Within r2SCAN, a CaAl2As2(10-17) slab in R-3m, no. 166 is found to have a surface energy per unit area of 0.8 J/m^2.
Within r2SCAN, thiospinel CoRh2S4 in Fd-3m, no. 227 is found to have a maximum magnetic moment on an individual atom of 2.11 Bohr magnetons, a volume magnetization μ0M of 0.00 T and a magnetic energy difference ΔE = E_other − EFM (lowest-energy other order) of -101 meV per magnetic atom.
Within r2SCAN+rVV10, a LaAg2Bi2(131) slab in Cmcm, no. 63 is found to have a WF of 3.9 eV.
Within r2SCAN+U, Fe32O35 in P1, no. 1 is found to have an atomic volume of 10 Å³ per atom.
Within r2SCAN, NaRu2Ga2C in P4/mmm, no. 123 is found to have an atomic volume of 15 Å³ per atom.
The (310) surface of ZrTi2O6 in Pbcn was studied in r2SCAN, where its surface energy per unit area equals 1.3 J/m^2.
Within r2SCAN, Ag2CdSiO4 in Pc, no. 7 is found to have an atomic volume of 14 Å³ per atom.
Within LDA, Ti3AlN in Cmcm is found to have a ΔEf of -1.2 eV atom⁻¹.
Within an optimally tuned hybrid (PBE-based), KGe2N3 in Cmc21 is found to have a tuned short-range exact-exchange admixture of 21.9 % and a Wannier spread Ω of the orbital used for tuning of 1.64 Å².
Within HSE06, In2BiSe in I41/amd is found to have a theoretical VBM–CBM gap of 0.0 eV.
chalcopyrite cadmium tin arsenide was studied in r2SCAN, where its modulus of rigidity equals 26 GPa and its Young's modulus equals 67 GPa. Experimentally, it has a Young's modulus of 75.3 GPa.
TiTa2AlC2 in P63/mmc was studied in r2SCAN, where its ΔEf equals -0.8 eV atom⁻¹.
KOs2O6 in I4122, no. 98 was studied in r2SCAN+rVV10, where its magnetization M equals 0.0 μB per atom.
Pb on Bi's site in SmBi2O4Br in P4/mmm was studied in r2SCAN, against HSE06's band edges (remark: 4f levels left out), where its deepest defect level measured from the nearest band edge equals 0.68 eV and its dopant acceptor ionization energy EA − EV equals 0.68 eV.
chalcopyrite MgSnP2 was studied in HSE06+D3, where its ΔEf equals -0.4 eV atom⁻¹.
HfZr4C5 in I4/mmm, no. 139 was studied in r2SCAN, where its magnetization M equals 0.0 μB per atom.
lithium tungstate-IV was studied in the study of doping limits (r2SCAN, against HSE06's band edges), where its n-type dopability limit below the conduction-band minimum (CBM) equals 0.59 eV and its p-type Fermi level limit above Ev equals 1.81 eV.
ZnNi9O10 in P-1, no. 2 was studied in r2SCAN+U, where its ΔEf equals -1.3 eV atom⁻¹.
Within r2SCAN+rVV10, KCuSc2Se4 in Cmcm, no. 63 is found to have a lowest antisite pair formation energy of 1.93 eV.
strontium indate in Pnma, no. 62 was studied in an optimally tuned hybrid (PBE-based, with a spin-orbit correction), where its theoretical Eg^dir − Eg (optimally tuned hybrid) equals 0.06 eV.
Be2Sn2AsP3 in C2, no. 5 was studied in HSE06, where its theoretical minimum vertical gap between the valence and conduction bands equals 1.60 eV, its bandgap calculated with spin–orbit coupling (SOC) equals 1.44 eV, its mass density equals 4.34 g/cm^3 and its signed distance to the hull of all other phases (positive above) equals 13 meV/atom.
Li_Mg in Mg4Te3S in Pmm2, no. 25 was studied in r2SCAN+rVV10, against HSE06's band edges, where its deepest defect level measured from the nearest band edge equals 0.68 eV and its dopant acceptor ionization energy EA − EV equals 0.68 eV.
Within r2SCAN+U, V_O (q = 0) in LaFeTeO6 in P-31c, no. 163 is found to have a net magnetic moment of the vacancy supercell relative to the pristine supercell of 0.00 Bohr magnetons.
lithium metaarsenate in C2/c, no. 15 was studied in r2SCAN+rVV10, where its magnetization M equals 0.0 μB per atom.